When antifluorite Li2Te (space group Fm-3m) (at 0.5 GPa) is calculated with B3LYP, the theoretical bandgap energy is 4.4 eV.

We ran HSE06@PBE on orthorhombic AlB₃N₄ (space group Imm2) (at 3 GPa) and found that its theoretical bandgap energy is 3.6 eV.

When zinc blende CdS is calculated with HSE06, the theoretical bandgap energy is 1.9 eV. Measurements on CdS (F-43m) find a band gap of 2.42 eV (sphalerite, 298 K).

We ran r²SCAN on tetragonal BaPbTi₂O₆ (space group P4/mmm) and found that its theoretical bandgap energy is 2.3 eV.

When monoclinic Li₂PbO₂ (space group C2/c) is calculated with WC, the theoretical bandgap energy is 2.3 eV.

When Ru2Ge3 (space group P-4c2) (-0.75% biaxial strain in the (001) plane) is calculated with HSE06@PBE, the theoretical bandgap energy is 0.9 eV. When unstrained Ru2Ge3 (high-temperature, P-4c2) is measured, the band gap is 0.34 eV (thermal gap).

When trigonal Bi₃Te₂Se (space group P3m1) is calculated with PBE+D3(BJ) (remark: doubtful: the gap is so narrow that the bands may be crossed or inverted), the theoretical bandgap energy is 0.1 eV.

We ran LDA on Zn2HfSnO6 (space group R3) and found that its theoretical bandgap energy is 2.7 eV.

We ran GGA-PBEsol on LiCd5O3F5 (space group R3m) (-0.5% biaxial strain in the (0001) plane) and found that its theoretical bandgap energy is 0.8 eV.

When orthorhombic ZrSi₂O₆ (space group C222) (at 2 GPa) is calculated with HSE06, the theoretical bandgap energy is 6.8 eV.

We ran GGA-PBE on cubic SrZrO₃ (space group Pm3̄m) (at 5 GPa, started as Pm-3m) and found that its theoretical bandgap energy is 3.4 eV.

We ran HSE06 on trigonal ordered Ge₀.₆₂₅Si₀.₃₇₅ (space group P3m1) (+1% biaxial strain in the (0001) plane) and found that its theoretical bandgap energy is 0.8 eV.

When SnO2 (space group P42/nmc) is calculated with GLLB-SC, the theoretical bandgap energy is 2.7 eV. Experimentally, SnO2 (phase not stated) has a band gap of 3.6 eV (macroscopic bulk).

When rhombohedral Bi₂MnFeO₆ (space group R3) is calculated with GGA-PBEsol, the theoretical bandgap energy is 0.0 eV.

We ran GGA-PBE on an isolated sheet of Bi₂SSeTe (+1.5% biaxial strain in its plane) and found that its theoretical bandgap energy is 1.2 eV.

When monoclinic HfPdTe₄ (space group P2/m) is calculated with LDA, the theoretical bandgap energy is 0.0 eV.